Calculations on Ni substituting for Co in Co2Cu (P-3m1) (1 in 18) with DFT-PBEsol yield an average DOS within approximately ±0.4 eV of the Fermi level of 0.838 states/eV per atom, a spin polarization near the Fermi level of -59.06 %, a total spin moment ms of the cell of 28.12 Bohr magnetons and a largest single-site spin moment (m_max) of 1.681 Bohr magnetons.

Calculations on a (100)-oriented surface of tetragonal Cu2Se2Tl (No. 139) (7.6 Å thick) with DFT-PBEsol yield a mean distance to the closest neighbouring atom of 2.519 Å, a film thickness (nucleus to nucleus) of 6.154 Å and a minimum interatomic distance of 2.296 Å.

Calculations on delta-MoN (P63mc) with DFT-PBEsol yield a unit cell dimension a of 5.687 Å and a c lattice constant of 5.623 Å. Measurements on MoN (P63mc) find a = 5.725, c = 5.608 Å (hexagonal, N superlattice).

Calculations on monoclinic HfS4Zr (No. 10) with HSE06@PBE yield a calculated smallest direct gap of 1.821 eV.

With DFT-PBEsol, we obtain for trigonal AuBiInNi2 (No. 156) an average DOS within approximately ±0.2 eV of the Fermi level of 0.381 states/eV per atom, an arithmetic mean of the Voigt and Reuss shear moduli of 37.04 GPa, an isotropic Young's modulus in the Voigt–Reuss–Hill (VRH) scheme of 100.3 GPa, a C11 of 167.4 GPa, a C12 of 104.8 GPa and a C13 of 84.31 GPa.

With DFT-r2SCAN, we obtain for monoclinic IrNi3Si4 (No. 6) an average DOS within approximately ±0.4 eV of the Fermi level of 0.272 states/eV per atom.

With DFT-PBE, we obtain for trigonal Mg5O6Zn (No. 157) a volume per atom of 12.2 Å3/atom.

With DFT-PBEsol, we obtain for tetragonal Au2BiGaSn2 (No. 115) a calculated electronic band gap of 0.00 eV.

Calculations on trigonal Cu3PdZn2 (No. 164) with PET-MAD-S 1.6 (machine-learned potential) yield a heat of formation of -0.21 eV per atom.

Calculations on a sheet of SnSb2S2Te2 (R3m) (2 layers) with optB88-vdW (remark: doubtful) yield an IP of 3.60 eV.

Calculations on monoclinic NbSe6TaW (No. 8) with PBE+D3(BJ) yield a mass density of 8.357 g/cm³, a mean distance to the closest neighbouring atom of 2.561 Å, a unit cell dimension a of 15.89 Å, a b-axis lattice constant of 3.375 Å, a c lattice constant of 7.355 Å and a β angle of the conventional unit cell of 110.2 °.

With DFT-PBEsol, we obtain for the (11-20) surface of Ti4HgPbC2 (P-6m2) (6.3 Å film) a surface energy per unit area of 2.18 J/m².